Computed values

HSE predicts that GaP (gallium(III) phosphide) (P4$_{2}$/mnm, tetragonal) has a theoretical band gap of 1.9 eV. Experiment gives GaP (phase not stated) a band gap of 2.25 eV (298 K, from conductivity slope or optical absorption edge, not stated which).
r²SCAN gives the francium rubidium selenide FrRb$_{3}$Se$_{2}$ (P$\bar{4}$m2, tetragonal) a theoretical band gap of 1.9 eV.
GGA-PBEsol predicts that the niobium rhodium germanide NbRh$_{3}$Ge$_{2}$ (P4/mmm, tetragonal) has a theoretical band gap of 0.0 eV.
TASK gives Zr$_{2}$SSe$_{3}$ (P1, triclinic) a theoretical band gap of 1.2 eV.